Rh2TeO6 (P42/mnm) / r2SCAN / incompressibility K: 230 GPa
orthorhombic yttrium orthoaluminate (Pmc2$_1$, no. 26) / r2SCAN / formation enthalpy: -3.6 eV per atom; vs observed: YAlO3 (perovskite, Pnma): formation enthalpy = -1813.4 kJ/mol (298 K)
cubic Ni$_4$PtTa (F$\bar{4}$3m, no. 216) / r2SCAN / lightness in the CIE L*a*b* color space: 80 / CIELAB red-green coordinate a*: 4 / CIE 1976 b* coordinate: 1 / C* (CIELAB color): 4
YFe2Ga2B (P4/mmm) / r2SCAN / reflectance at 450 nm: 42 % / reflectance at 550 nm: 43 % / reflectance at 633 nm: 44 % / reflectance at 650 nm: 45 %
trigonal K$_3$O$_6$Os$_2$Rb (P$\bar{3}$, no. 147) / r2SCAN / average QTAIM atomic volume of Rb: 26.9 Å3 / average QTAIM atomic volume of K: 21.9 Å3 / average QTAIM atomic volume of Os: 27.6 Å3 / average QTAIM atomic volume of O: 19.9 Å3
monoclinic Br$_6$GaNa$_2$Tl$_3$ (C2/m, no. 12) / r2SCAN+rVV10 / formation enthalpy: -1.1 eV per atom
orthorhombic GaLa$_4$Rh$_3$ (Pmm2, no. 25) / r2SCAN / average La Bader charge: 1.27 e / average Rh Bader charge: -1.42 e / average Ga Bader charge: -0.83 e
triclinic Na$_2$SiO$_2$(OH)$_2$·4H$_2$O (P$\bar{1}$, no. 2) / r2SCAN+rVV10 shifted to the HSE06 gap / optical absorption edge at 1 μm⁻¹ (direct transitions only): 7.17 eV / calculated energy difference ΔE (absorption onset minus band gap): 0.77 eV / optical absorption edge at 10 μm⁻¹ (direct transitions only): 7.92 eV / direct-transition absorption coefficient α(589 nm): 0.00 per μm / ideal solar conversion efficiency of a 0.5 micron thick PV cell without phonon-assisted absorption: 0.0 %
Sc2MnPt3Si4 (P-4m2) / r2SCAN / maximum spin moment within an atomic sphere: 3.36 μB
SrPtAu11 (C2/m) / r2SCAN / DOS at the Fermi level: 0.27 per eV per atom
Y6Mg23Cu (Fm-3m) / r2SCAN (remark: metallic, and in good metals electrons carry most of the heat) / K/μ: 2.18 / longitudinal speed of sound: 5.16 km s⁻¹ / v$_t$: 2.76 km s⁻¹ / mean sound velocity v$_m$: 3.08 km s⁻¹ / θ$_{Debye}$: 316 K / minimal lattice thermal conductivity (k$_{min}$): 0.71 W m⁻¹ K⁻¹
VNi6Pt (P-6m2) / r2SCAN / elastic constant C$_{11}$: 343 GPa / elastic constant C$_{12}$: 164 GPa / elastic constant C$_{13}$: 136 GPa / elastic constant C$_{33}$: 376 GPa / elastic constant C$_{44}$: 65.2 GPa
orthorhombic Cl$_2$K$_5$O$_4$Ta (Amm2, no. 38) / r2SCAN / effective mass of electrons: 0.56 m_0
monoclinic Ba$_2$MoNdO$_6$ (C2/m, no. 12) / r2SCAN+U / Curie–Weiss temperature excluding 4f moments: -52 K
C18H48GeSi4 (R3) / r2SCAN+rVV10 / K/μ: 1.89 / longitudinal speed of sound: 3.84 km s⁻¹ / v$_t$: 2.14 km s⁻¹ / mean sound velocity v$_m$: 2.38 km s⁻¹ / θ$_{Debye}$: 343 K / minimal lattice thermal conductivity (k$_{min}$): 1.1 W m⁻¹ K⁻¹
tetragonal BiLiPd$_6$ (P4/mmm, no. 123) / r2SCAN / lightness in the CIE L*a*b* color space: 84 / CIELAB red-green coordinate a*: 1 / CIE 1976 b* coordinate: 2 / C* (CIELAB color): 2
tetragonal B$_2$Ru$_5$SiW$_2$ (P4/mbm, no. 127) / r2SCAN / V$_{zz}$ at the W nucleus: -24.7 ×10²¹ V/m² / asymmetry parameter of the electric field gradient at W: 0.74 / V$_{zz}$ at the Si nucleus: 2.06 ×10²¹ V/m² / asymmetry parameter of the electric field gradient at Si: 0.00 / V$_{zz}$ at the B nucleus: -0.21 ×10²¹ V/m² / asymmetry parameter of the electric field gradient at B: 0.10
hexagonal MgYZn (P$\bar{6}$2m, no. 189) / r2SCAN / average QTAIM atomic volume of Y: 18.9 Å3 / average QTAIM atomic volume of Mg: 9.5 Å3 / average QTAIM atomic volume of Zn: 39.5 Å3
tetragonal Ga$_4$ScV$_2$ (I4/mmm, no. 139) / r2SCAN / occupation n_4p per Ga atom: 2.4 / barycentre of the filled part of the Ga 4p band referenced to the Fermi energy: -3.54 eV
tetragonal Cu$_2$Pd$_5$V (I4/mmm, no. 139) / r2SCAN / V-3d N(E$_F$) per eV per V atom: 2.08 / Pd-4d N(E$_F$) per eV per Pd atom: 0.35 / Cu-3d N(E$_F$) per eV per Cu atom: 0.17
tetragonal Ba$_5$BiO$_2$Sb (P4/mmm, no. 123) / r2SCAN+rVV10 / average Ba Bader charge: 1.34 e / average Bi Bader charge: -1.81 e / average Sb Bader charge: -1.92 e / average O Bader charge: -1.48 e
monoclinic Br$_4$Cs (P2$_1$/c, no. 14) / r2SCAN+rVV10 / occupation n_5p per Cs atom: 6.0 / Cs 5p-band center vs. VBM (occupied states): -6.62 eV / occupation n_4p per Br atom: 5.2 / Br 4p-band center vs. VBM (occupied states): -1.64 eV
RbCeBe2Cl8 (R-3) / r2SCAN+U / volume per atom: 26 Å^3/atom
tetragonal Ba$_{11}$P$_{10}$ (I4/mmm, no. 139) / r2SCAN+rVV10 / volume per atom: 31 Å^3/atom